With RPBE + harmonic transition-state theory on rescaled rev-vdW-DF2 geometries and vibrations, we obtain for O out-diffusion at the Si/Ti-terminated Ti$_5$Si$_3$(0001) surface (the most weakly bound atom of an adsorbed layer of 4.2 O atoms/nm² (2 per cell), with the others left on the surface, from its most stable site 2.15 to 4.3 Å deep to that up to 2.15 Å deep) (remark: not checked against measurements; run without spin, though it may be magnetic) a log₁₀ rate constant (s⁻¹) at 200 °C of -16.0, a log₁₀ rate constant (s⁻¹) at 300 °C of -11.0 and a log₁₀ rate constant (s⁻¹) at 400 °C of -7.4.
With BEEF-vdW + harmonic transition-state theory on rescaled rev-vdW-DF2 geometries and vibrations, we obtain for inward migration of atomic nitrogen at the (111) surface of molybdenum (the most weakly bound atom of an adsorbed layer of 9.7 N atoms/nm² (5 per cell), with the others left on the surface, from its most stable site on the surface to that up to 2.15 Å deep) (remark: not checked against measurements; the layer reconstructs the surface, and other reconstructions may be lower; a whole plane shifted sideways, so it may depend on the slab's size; rough, as the saddle is mainly a motion of other atoms; the saddle leads to a state with another adatom moved) a log₁₀ rate constant (s⁻¹) at 200 °C of -10.1, a log₁₀ rate constant (s⁻¹) at 300 °C of -6.0 and a log₁₀ rate constant (s⁻¹) at 400 °C of -3.2.